DFT results

Cr4Mn5Al (space group P4/mmm) / r2SCAN / formation energy: -0.04 eV/atom
CaY4S6 (space group Cmcm, No. 63) / r2SCAN / mean Bader basin volume (Ca): 14.0 Å³ / mean Bader basin volume (Y): 14.9 Å³ / mean Bader basin volume (S): 29.6 Å³
Cs2CeAg2S4 (space group C2/m, No. 12) / HSE06 / calculated least direct gap: 1.70 eV / calculated band gap with spin-orbit coupling: 1.32 eV / calculated least direct gap with spin-orbit coupling: 1.56 eV
PbLaInCl6 (space group P-31c, No. 163) / r2SCAN+rVV10 / volume: 33.6 Å³/atom
NaCu2CmF8 (space group I422, No. 97) / r2SCAN / volume: 12.9 Å³/atom
Fe2Pd8Zn (space group C2/m) / r2SCAN / bulk modulus: 173 GPa
Sr2MgS3 (space group Pnma, No. 62) / r2SCAN / nearest neighbours (Mg–S): 2.41 Å / nearest neighbours (Sr–S): 2.96 Å
CsLiPbCl6 (space group P312, No. 149) / r2SCAN+rVV10 / band centre from the valence band top (filled shells, Cl 3p): -0.93 eV
BaAgCrSe3 (space group P21/m, No. 11) / HSE06 / calculated least direct gap: 1.19 eV
Ca2Sc2CBi2 (space group I4/mmm, No. 139) / r2SCAN / band centre from the Fermi level (filled shells, Bi 6p): -2.76 eV
LaRh6Si4 (space group P-6m2) / r2SCAN / mean interband ε2 from 800 to 2500 nm: 27
BaIr (space group P63/mmc) / r2SCAN+rVV10 / colour CIELAB (L*): 67 / colour CIELAB (a*): 0.00 / colour CIELAB (b*): -1 / colour CIELAB (C*): 1
La2GeSe (space group C2/c, No. 15) / r2SCAN+rVV10 / states at the Fermi level per eV per atom of its element (La 5d): 0.12 / states at the Fermi level per eV per atom of its element (La 4f): 0.033 / states at the Fermi level per eV per atom of its element (Ge 4s): 0.001 / states at the Fermi level per eV per atom of its element (Ge 4p): 0.28 / states at the Fermi level per eV per atom of its element (Se 4p): 0.029
BaMgAsF (space group P4/nmm) / r2SCAN / mean Bader charge (Ba): 1.57 e / mean Bader charge (Mg): 1.58 e / mean Bader charge (As): -2.29 e / mean Bader charge (F): -0.86 e
La2GaSb (space group Cmcm, No. 63) / r2SCAN+rVV10 / permittivity at 633 nm (ε1): 7.8 / permittivity at 633 nm (ε2): 15
CrRh6Zn (space group P4/mmm, No. 123) / r2SCAN / mean Bader basin volume (Cr): 9.4 Å³ / mean Bader basin volume (Rh): 14.8 Å³ / mean Bader basin volume (Zn): 10.4 Å³